Computed values

We ran r2SCAN on geikielite (MgTiO3) (R-3) (at 10 GPa) and found that its calculated E$_{g}$ (direct) is 4.147 eV. In the lab, MgTiO3 (R-3) at ambient pressure shows a band gap of 3.7 eV (298 K).
When ordered Sn$_{0.5}$Ge$_{0.5}$C$_{7}$ (#115) (biaxially strained by +0.5% in the (001) plane) is calculated with PBE, the volume per atom is 8 Å³ per atom.
We ran PBEsol on ordered Hf$_{0.4}$Zr$_{0.4}$Ti$_{0.2}$N (#71) (biaxially strained by -2% in the (010) plane) and found that its calculated band gap is 0.0 eV.
We ran PBEsol on MoRu2Al (Fm-3m) and found that its lowest zone-center optical phonon frequency (negative if imaginary) is 151.1 cm⁻¹.
We ran TASK on CsGeCl3 (Pm-3m) (on the lattice of CsGeBr3) and found that its calculated band gap is 2.2 eV.
We ran PBE+U on Na$_{4}$Ti$_{3}$V$_{2}$O$_{12}$ (sodium titanium vanadium oxide) (#147) and found that its a-axis lattice constant is 5.374 Å and its c lattice constant is 9.614 Å.
When NaBrF2 (R-3m) is calculated with PBEsol (remark: without LO-TO splitting), the highest Γ-point phonon frequency is 486 cm⁻¹.
When Ti3SeS2 (Cm) (-1.6% uniaxial strain along [100]) is calculated with PBEsol, the longest center-to-vertex distance in the S coordination polyhedron is 2.515 Å and the average transverse strain is 0.331 %.
We ran PBEsol on GeSi$_{2}$O$_{6}$ (#21) (biaxially strained by -1% in the (001) plane) and found that its calculated band gap is 4.6 eV.
We ran PBE on ordered Sn$_{0.375}$Si$_{0.125}$Ge$_{0.5}$ (#156) (biaxially strained by -1.5% in the (11$\bar{2}$0) plane) (remark: without LO-TO splitting) and found that its highest Γ-point phonon frequency is 354 cm⁻¹.
We ran SevenNet-l3i5 (machine-learned potential) on HfMoN$_{2}$ (hafnium molybdenum nitride) (#164) (biaxially strained by -0.8% in the (11$\bar{2}$0) plane) and found that its E$_{strained}$ − E$_{unstrained}$ is 2.136 meV/atom and its average in-plane normal stress (+ tensile, − compressive) is -3.774 GPa.
We ran PBEsol on CsPbIClBr (Pmmm) (+1.5% shear strain between [010] and [100]) and found that its m$_{e}$* is 0.16 m₀.
We ran GFN1-xTB (tight binding) on Ga$_{5}$AlN$_{6}$ (gallium aluminum nitride) (#8) and found that its B$_{0}$ is 98 GPa.
When CSi$_{3}$ (#42) is calculated with PET-OMat-S (machine-learned potential), the volume per atom is 16 Å³ per atom.
When Sr3Mo2O7 (I4/mmm) (on the lattice of Sr3V2O7) is calculated with PBEsol, the calculated band gap is 0.0 eV.
When SnO$_{2}$ (tin oxide) (#227) is calculated with GW (G0W0 from LDA), the calculated E$_{g}$ (direct) is 4.261 eV. Experiment gives SnO2 (P42/mnm) a band gap of 3.5 eV (n-type electrode).
We ran PBEsol on WTiO$_{4}$ (tungsten titanium oxide) (#65) and found that its longest center-to-vertex distance in the Ti coordination polyhedron is 1.994 Å.
We ran r2SCAN on Y$_{3}$Ti$_{3}$Al$_{2}$C$_{2}$ (yttrium titanium aluminum carbide) (#99) and found that its density of states N(E) averaged over approximately E$_{F}$ ± 0.2 eV is 0.675 states/eV per atom.
We ran MACE-MPA-0 (machine-learned potential) on Zr$_{2}$TiNiSi$_{4}$ (zirconium titanium nickel silicide) (#6) and found that its volume per atom is 15 Å³ per atom.
We ran r2SCAN on the Ni-Pd compound Ni$_{7}$Pd (#225) and found that its B$_{0}$ is 198 GPa.
When TaNbO$_{5}$ (tantalum niobium oxide) (#26) (ε_[010] = -0.75%, uniaxial) is calculated with AM05 (remark: doubtful), the hole conductivity effective mass (directional harmonic mean) is 4.707 m₀.
We ran PBE on an ultrathin sheet of GeSb$_{2}$Se$_{2}$Te$_{2}$ (remark: doubtful) and found that its CBM depth below vacuum is 4.1 eV.
When NbOTe (#65) is calculated with SevenNet-0 (machine-learned potential), the volume per atom is 19 Å³ per atom.
When inverse trirutile Cr2WO6 (P42/mnm) (no spin) is calculated with PBE, the density of states N(E) averaged over approximately E$_{F}$ ± 0.4 eV is 0.697 states/eV per atom.
When wurtzite MgS (P63mc) is calculated with PBEsol, the lowest zone-center optical phonon frequency (negative if imaginary) is 84.80 cm⁻¹.
When Nb$_{5}$C$_{2}$N$_{3}$ (#166) (biaxially strained by +3% in the (10$\bar{1}$0) plane) is calculated with PBE, the density of states N(E) averaged over approximately E$_{F}$ ± 0.2 eV is 0.412 states/eV per atom, the E$_{strained}$ − E$_{unstrained}$ is 31.31 meV/atom and the average in-plane normal stress (+ tensile, − compressive) is 14.62 GPa.
When Pt$_{3}$Ta$_{2}$Se$_{8}$ (platinum tantalum selenide) (#55) (biaxially strained by -1% in the (001) plane) is calculated with PBE0@PBE, the calculated E$_{g}$ (direct) is 1.921 eV.
When LaScCO (#160) (keeping the LaLuCO lattice) is calculated with PBEsol (remark: doubtful), the density of states N(E) averaged over approximately E$_{F}$ ± 0.2 eV is 0.143 states/eV per atom.
When CaF$_{2}$ (calcium fluoride) (#225) is calculated with PBEsol, the crystal density is 3.248 g/cc, the mean nearest-neighbour distance is 2.349 Å, the a-axis lattice constant is 5.425 Å and the average Ca-site bond length (8 nearest neighbors) is 2.349 Å. In the lab, it shows a density of 3.18 g/cm³ (natural) and a = 5.463 Å.
We ran MS2 on Li$_{2}$HfN$_{2}$ (lithium hafnium nitride) (#164) and found that its calculated E$_{g}$ (direct) is 2.884 eV.
When ScInO$_{3}$ (scandium indium oxide) (#155) is calculated with PBEsol, the a-axis lattice constant is 5.394 Å, the c lattice constant is 14.43 Å, the crystal density is 5.693 g/cc, the mean nearest-neighbour distance is 2.090 Å, the shortest In–neighbor distance in the first coordination shell is 2.115 Å and the longest center-to-vertex distance in the In coordination polyhedron is 2.264 Å.
When SbBN$_{2}$ (#164) (ε_[0001] = +3%, uniaxial) is calculated with LDA (remark: doubtful), the m$_{e}$* is 0.56 m₀.